Crystal & Case & Theory & Result \\
\hline
Si(100)-(2×1):Cl with one Cl per dimer Si atom & recoil ejection of Cl from the surface, individual trajectory of chlorine recoiling perpendicularly outward from the very top of the slab, initial kinetic energy 5.107 eV, 1 Cl–Si bond to the surface, 0 K, 1.18 nm² cell & r2SCAN molecular dynamics & instantaneous E_k of Cl in the surface-normal direction at 10.14 fs 4.11 eV; instantaneous E_k of Cl in the surface-normal direction at 22.52 fs 2.72 eV; instantaneous E_k of Cl in the surface-normal direction at 38.04 fs 1.59 eV; instantaneous E_k of Cl in the surface-normal direction at 58.66 fs 0.83 eV; instantaneous E_k of Cl in the surface-normal direction at 82.51 fs 0.54 eV \\
chlorine-terminated Si0.5Ge0.5 (100) in the 2×1 reconstruction with singly capped dimer atoms & recoil ejection of Cl from the surface, single recoil event of 5.278 eV, Cl knocked outward at 0° to the surface normal, starting 0.11 Å below the highest atom, 1 Cl-Si bond to the substrate, 1.22 nm² supercell at 0 K & r2SCAN molecular dynamics & instantaneous E_k of Cl in the surface-normal direction at 10.02 fs 4.24 eV; instantaneous E_k of Cl in the surface-normal direction at 22.23 fs 2.79 eV; instantaneous E_k of Cl in the surface-normal direction at 37.58 fs 1.62 eV; instantaneous E_k of Cl in the surface-normal direction at 58.19 fs 0.82 eV; instantaneous E_k of Cl in the surface-normal direction at 82.04 fs 0.50 eV \\